r2SCAN+rVV10 run on rhombohedral CdInSbTe (R3m), neutral Cd vacancy finished: change in net spin moment caused by a single vacancy = 0.00 μB
r²SCAN run on Ca2SiB2O7 (P-421m), neutral Ca vacancy finished: change in net spin moment caused by a single vacancy = 2 μB
r²SCAN run on rhombohedral TaNbC2 (R-3m), neutral C vacancy finished: change in net spin moment caused by a single vacancy = 0.00 μB
r²SCAN run on trigonal K2Pb2Ge2O7 (P-3), neutral O vacancy finished: change in net spin moment caused by a single vacancy = 0.00 μB
r²SCAN run on trigonal diiron silicide (P-3m1), neutral Fe vacancy finished: change in net spin moment caused by a single vacancy = 0.00 μB
r2SCAN+rVV10 run on YSb3Se6 (P21/m), neutral Sb vacancy finished: change in net spin moment caused by a single vacancy = 0.00 μB
r²SCAN run on rhombohedral BiAlO3 (R3c), neutral O vacancy finished: change in net spin moment caused by a single vacancy = 0.00 μB
r²SCAN run on tetragonal ScTaGe (P4/nmm), neutral Ta vacancy finished: change in net spin moment caused by a single vacancy = -2.28 μB
r²SCAN run on tetragonal distrontium iridium tetroxide (I4/mmm), neutral O vacancy finished: change in net spin moment caused by a single vacancy = 0.92 μB
r²SCAN run on tetragonal Ga2GeS (I-42d), neutral S vacancy finished: change in net spin moment caused by a single vacancy = 0.00 μB
r²SCAN run on antiperovskite lithium oxychloride, neutral Li vacancy finished: change in net spin moment caused by a single vacancy = 0.98 μB
r²SCAN run on tetragonal ZrTe4 (P4/mcc), neutral Zr vacancy finished: change in net spin moment caused by a single vacancy = 0.00 μB
r²SCAN run on hexagonal Mg5Au2 (P6_3/mmc), neutral Mg vacancy finished: change in net spin moment caused by a single vacancy = 0.00 μB
r2SCAN+rVV10 run on rhombohedral Ag3BiSe3 (R3c), neutral Ag vacancy finished: change in net spin moment caused by a single vacancy = 0.00 μB
r2SCAN+U run on Na4Ni5O10 (P-1), neutral Ni vacancy finished: change in net spin moment caused by a single vacancy = 0.00 μB
r²SCAN run on triclinic Bi6FeNb3O18 (P1), neutral O vacancy finished: change in net spin moment caused by a single vacancy = 0.64 μB
r²SCAN run on hexagonal Zr2GaN (P6_3/mmc), neutral Ga vacancy finished: change in net spin moment caused by a single vacancy = 1.45 μB
r²SCAN run on orthorhombic Ti5Nb2O14 (Cmmm), neutral O vacancy finished: change in net spin moment caused by a single vacancy = 2.73 μB
r2SCAN+rVV10 run on Ba3(BO3)As (P63/mmc), neutral Ba vacancy finished: change in net spin moment caused by a single vacancy = 0.99 μB
r2SCAN+rVV10 run on rhombohedral InTi4Se8 (R-3m), neutral In vacancy finished: change in net spin moment caused by a single vacancy = 0.00 μB
r²SCAN run on monoclinic sodium trititanate (P2_1/m), neutral O vacancy finished: change in net spin moment caused by a single vacancy = 2 μB
r²SCAN run on trigonal Ho2TeS2 (P-3m1), neutral S vacancy (remark: 4f moments left out) finished: change in net spin moment caused by a single vacancy = 0.00 μB
r2SCAN+rVV10 run on orthorhombic BiSc3Te2 (Immm), neutral Te vacancy finished: change in net spin moment caused by a single vacancy = 0.00 μB
r²SCAN run on monoclinic K2MgHfO4 (P2/m), neutral O vacancy finished: change in net spin moment caused by a single vacancy = 0.00 μB
r²SCAN run on hexagonal Ni2HfSb (P6_3/mmc), neutral Ni vacancy finished: change in net spin moment caused by a single vacancy = 0.00 μB
r²SCAN run on tetragonal Mn5ZnGa4 (P4/mmm), neutral Mn vacancy finished: change in net spin moment caused by a single vacancy = 3.43 μB
r²SCAN run on YZr3N4 (C2/m), neutral N vacancy finished: change in net spin moment caused by a single vacancy = 0.00 μB
r2SCAN+U run on cubic Ni4TiGeO8 (F-43m), neutral Ni vacancy finished: change in net spin moment caused by a single vacancy = 1.65 μB
r2SCAN+rVV10 run on tetragonal Cd3BeTe4 (I-42m), neutral Cd vacancy finished: change in net spin moment caused by a single vacancy = 0.00 μB
r2SCAN+rVV10 run on chalcopyrite lithium indium telluride (I-42d), neutral Te vacancy finished: change in net spin moment caused by a single vacancy = 0.00 μB
r²SCAN run on hexagonal KZnP (P6_3/mmc), neutral Zn vacancy finished: change in net spin moment caused by a single vacancy = 0.76 μB
r²SCAN run on orthorhombic TiGeO4 (Cmcm), neutral O vacancy finished: change in net spin moment caused by a single vacancy = 0.00 μB